Calculated properties

crystal; space group; case; functional; remark; result
HfMoSi2C4; P3m1; -; RPA@r2SCAN; -; formation energy 0.06 eV per atom
HfSi3O8; No. 12; -; PBEsol; -; elastic Debye temperature 820.5 K
CaTiF6 (calcium hexafluorotitanate); No. 225; -; LDA; without LO-TO splitting; highest zone-center phonon 673 cm⁻¹
InPbO3; No. 162; -; r2SCAN; -; volume 18.5 Å³ per atom
In3Ga4P4As3; No. 160; -; r2SCAN+rVV10; -; calculated smallest direct gap 0.471 eV
CsRb2ReO4; No. 82; -; PBEsol; -; calculated band gap 1.95 eV
NaBiTi2O6 (NBT); No. 146; same cell size and shape as NaBiHf2O6; r2SCAN; -; lowest optical phonon at the zone centre (negative if imaginary) 19.24 cm⁻¹
Cs2SrCdCl6; No. 225; biaxial ε∥ = -0.8%, (110) plane; HSE06; -; volume 32.7 Å³ per atom
Mo5Ru; No. 123; -; OFR2; -; formation energy 0.11 eV per atom
fluorite-type cobalt disilicide; No. 225; biaxial ε∥ = +1%, (001) plane; WC; -; calculated band gap 0.00 eV
BaCoNiAs2; No. 119; same cell size and shape as BaCoNiP2; r2SCAN; without LO-TO splitting; highest zone-center phonon 292 cm⁻¹
ScAsS; No. 129; -; LDA; without LO-TO splitting; highest zone-center phonon 299 cm⁻¹